Within DFT (r2SCAN), hexagonal NaZr4Al3C5Bi2 (#187) is found to have an average surface energy of the equilibrium crystal shape of 0.64 J m-2, a largest {hkl} Wulff area fraction of 70 %, a degree of flatness of the equilibrium particle shape of 4.32, an elongation of the equilibrium crystal habit of 1, a particle sphericity from the Wulff construction of 0.64 and a formation energy of a 5-nanometer particle of -0.486 eV per atom.
Within DFT (r2SCAN), Hf2InB2 (P-6m2) is found to have an average surface energy of the equilibrium crystal shape of 2.11 J m-2, a largest {hkl} Wulff area fraction of 38 %, a degree of flatness of the equilibrium particle shape of 1.16, an elongation of the equilibrium crystal habit of 1, a particle sphericity from the Wulff construction of 0.95 and a formation energy of a 5-nanometer particle of -0.535 eV per atom.
Within r2SCAN+D4, TiMoTe4 (C2/m) is found to have an average surface energy of the equilibrium crystal shape of 0.27 J m-2, a largest {hkl} Wulff area fraction of 56 %, a degree of flatness of the equilibrium particle shape of 3, an elongation of the equilibrium crystal habit of 1.09, a particle sphericity from the Wulff construction of 0.73 and a formation energy of a 5-nanometer particle of -0.444 eV per atom.
trigonal Ti3CN (#151) (face: (1 1 4)) was studied in DFT (r2SCAN), where its average surface energy of the equilibrium crystal shape equals 2.01 J m-2, its largest {hkl} Wulff area fraction equals 95 %, its degree of flatness of the equilibrium particle shape equals 1.05, its elongation of the equilibrium crystal habit equals 1, its formation energy of a 5-nanometer particle equals -1.109 eV per atom and its {114} Wulff area fraction equals 0.0 %.
monoclinic W3Ag4CaO12 (#13) was studied in DFT (r2SCAN), where its average surface energy of the equilibrium crystal shape equals 0.55 J m-2, its largest {hkl} Wulff area fraction equals 17 %, its degree of flatness of the equilibrium particle shape equals 1.13, its elongation of the equilibrium crystal habit equals 1.27, its particle sphericity from the Wulff construction equals 0.93 and its formation energy of a 5-nanometer particle equals -1.770 eV per atom.
Within DFT (PBEsol), tetragonal Pt4Co (#139) is found to have an average surface energy of the equilibrium crystal shape of 2.01 J m-2, a degree of flatness of the equilibrium particle shape of 1.06, an elongation of the equilibrium crystal habit of 1, a particle sphericity from the Wulff construction of 0.92 and a formation energy of a 5-nanometer particle of 0.184 eV per atom.
Within r2SCAN+rVV10, smithite (AgAsS2) is found to have an average surface energy of the equilibrium crystal shape of 0.24 J m-2, a largest {hkl} Wulff area fraction of 36 %, a degree of flatness of the equilibrium particle shape of 1.63, an elongation of the equilibrium crystal habit of 1.06, a particle sphericity from the Wulff construction of 0.86 and a formation energy of a 5-nanometer particle of -0.073 eV per atom.
Within r2SCAN+rVV10, Sc2Te3 (P2/m) is found to have an average surface energy of the equilibrium crystal shape of 0.47 J m-2, a largest {hkl} Wulff area fraction of 33 %, a degree of flatness of the equilibrium particle shape of 1.36, an elongation of the equilibrium crystal habit of 1.2, a particle sphericity from the Wulff construction of 0.85 and a formation energy of a 5-nanometer particle of -1.289 eV per atom.
hexagonal Al2Zn12CuCs (#189) was studied in r2SCAN+rVV10, where its average surface energy of the equilibrium crystal shape equals 0.60 J m-2, its largest {hkl} Wulff area fraction equals 48 %, its degree of flatness of the equilibrium particle shape equals 2.02, its elongation of the equilibrium crystal habit equals 1, its particle sphericity from the Wulff construction equals 0.83 and its formation energy of a 5-nanometer particle equals 0.072 eV per atom.
tetragonal IrTaMgNa (#129) was studied in DFT (r2SCAN), where its average surface energy of the equilibrium crystal shape equals 0.62 J m-2, its largest {hkl} Wulff area fraction equals 62 %, its degree of flatness of the equilibrium particle shape equals 3.45, its elongation of the equilibrium crystal habit equals 1, its particle sphericity from the Wulff construction equals 0.71 and its formation energy of a 5-nanometer particle equals -0.200 eV per atom.
KNb8P4Se8 (P-6m2) was studied in r2SCAN+rVV10, where its average surface energy of the equilibrium crystal shape equals 0.53 J m-2, its largest {hkl} Wulff area fraction equals 63 %, its degree of flatness of the equilibrium particle shape equals 4.58, its elongation of the equilibrium crystal habit equals 1, its particle sphericity from the Wulff construction equals 0.66 and its formation energy of a 5-nanometer particle equals -0.967 eV per atom.
orthorhombic CuNi2Y2LaSi5S (#59) was studied in DFT (r2SCAN), where its average surface energy of the equilibrium crystal shape equals 0.69 J m-2, its largest {hkl} Wulff area fraction equals 64 %, its degree of flatness of the equilibrium particle shape equals 3.42, its elongation of the equilibrium crystal habit equals 1.04, its particle sphericity from the Wulff construction equals 0.71 and its formation energy of a 5-nanometer particle equals -0.871 eV per atom.